Calculated properties

SrYAl4 (No. 216), (110)-plane biaxial strain: -0.5%; r²SCAN; softest optical mode frequency at q = 0 (negative if unstable) 142.0 cm⁻¹
AgCuZnSiSe4 (No. 82), (100)-plane biaxial strain: +1%; HSE; softest optical mode frequency at q = 0 (negative if unstable) 51.78 cm⁻¹
Cs4TlI4Cl (No. 79), [100] axis strained uniaxially by -1.6%; r²SCAN; softest optical mode frequency at q = 0 (negative if unstable) 22.29 cm⁻¹
Mg5ZnTe6 (No. 162), [0001] axis strained uniaxially by -2%; GGA-PBEsol; softest optical mode frequency at q = 0 (negative if unstable) 47.66 cm⁻¹